When Ir<sub>3</sub>Bi<sub>2</sub>S<sub>2</sub> in C2/m, No. 12 is calculated with r2SCAN meta-GGA, the Ir 5d orbital occupancy per atom is 7.9, the centroid of the occupied Ir 5d PDOS (E<sub>F</sub> = 0) is -3.41 eV, the Bi 6s orbital occupancy per atom is 1.9, the centroid of the occupied Bi 6s PDOS (E<sub>F</sub> = 0) is -11.40 eV, the Bi 6p orbital occupancy per atom is 2.8 and the centroid of the occupied Bi 6p PDOS (E<sub>F</sub> = 0) is -4.06 eV. We ran r2SCAN meta-GGA on CaPtSb in Pnma, No. 62 and found that its N_3d(E<sub>F</sub>) of Ca in states/(eV·Ca atom) is 0.30, its N_5d(E<sub>F</sub>) of Pt in states/(eV·Pt atom) is 0.32, its N_5s(E<sub>F</sub>) of Sb in states/(eV·Sb atom) is 0.028 and its N_5p(E<sub>F</sub>) of Sb in states/(eV·Sb atom) is 0.49. We ran HSE06 hybrid DFT on CePaV<sub>2</sub>O<sub>8</sub> in C2, No. 5 and found that its max abs(m) in V atomic spheres is 1.48 μB. When Y<sub>3</sub>Ag<sub>2</sub>Zn<sub>9</sub> in Immm, No. 71 is calculated with r2SCAN meta-GGA, the N_4d(E<sub>F</sub>) of Y in states/(eV·Y atom) is 1.14, the N_4d(E<sub>F</sub>) of Ag in states/(eV·Ag atom) is 0.044 and the N_3d(E<sub>F</sub>) of Zn in states/(eV·Zn atom) is 0.009.